Calculated properties

freestanding ZrO₂ membrane with (011) faces and 8 cation layers, derived from the monoclinic P21/c polymorph, after adsorption of 5 H₂O per 38 Å² on each of the two surfaces / one-shot HSE06 on r2SCAN+rVV10 orbitals and geometries (remark: the same calculation in r2SCAN+rVV10 missed its lab check) / specific surface energy (mean of both faces, relative to the crystal and free H2O at 0 K): -0.58 J/m^2 / ΔE_ads per H₂O vs. the bare slab (exothermic if negative): -0.978 eV
freestanding HfO₂ membrane with (111) faces and 8 cation layers, derived from the cubic Fm-3m polymorph, no adsorbates, symmetry imposed / PBEsol on r2SCAN+rVV10 geometries (remark: not checked against measurements; keeps its phase only while its symmetry is held) / specific surface energy (mean of both faces): 1.04 J/m^2 / total energy relative to the bulk m-phase (P21/c): 382.0 meV per cation / size of the vacuum-level shift from one face to the other: 0.00 eV
Pbcn Hf₀.₅Zr₀.₅O₂ (101) slab in vacuum (8 cation layers), indexing cell: 4.9 × 5.7 × 5.2 Å, cation order: alternating Hf/Zr planes, adsorbates: none / one-shot HSE06 on r2SCAN+rVV10 orbitals and geometries (remark: not checked against measurements; it may have no barrier to the lower form; only metastable) / specific surface energy (mean of both faces): 1.55 J/m^2 / total energy relative to the bulk m-phase (P21/c): 575.7 meV per cation